Computed values

Q: What does GW (G0W0@PBE) give for TiSnS4 in P3m1?
A: The computed smallest direct gap is 1.644 eV.

Task: estimate the PW91 result for Sn3N4 in I-43d.
Answer: computed smallest direct gap 0.233 eV
In experiments on Sn3N4 (γ, spinel, Fd-3m), the band gap is 1.55 eV.

Task: estimate the revPBE+D3(BJ) result for In5AlAs6 in Cm (+3% uniaxial strain along [100]) (remark: doubtful: the gap is so narrow that the bands may be crossed or inverted).
Answer: computed smallest direct gap 0.026 eV

Task: estimate the HSE06@PBE result for ordered Ga0.5Al0.5As in P3m1 (under biaxial strain of +4.5% in the (0001) plane).
Answer: computed smallest direct gap 0.660 eV

Q: What does GW (G0W0@LDA) give for zinc-blende AlAs in F-43m (-0.75% biaxial strain in the (001) plane)?
A: The computed smallest direct gap is 2.345 eV.
Experimentally, unstrained AlAs (F-43m) has a smallest direct gap of 3.01 eV (300 K).

Q: What does PBE+D3(BJ) give for PtSnS4 in C2/m (under biaxial strain of +2% in the (100) plane)?
A: The computed smallest direct gap is 1.128 eV.

Q: What does PBEsol+D3 give for Bi2LuO4Cl in P4/mmm (under biaxial strain of -1% in the (001) plane)?
A: The computed smallest direct gap is 1.563 eV.

Task: estimate the rVV10 result for HfO2 in Pa-3.
Answer: computed smallest direct gap 4.259 eV
Experimentally, HfO2 (phase not stated) has a smallest direct gap of 5.9 eV.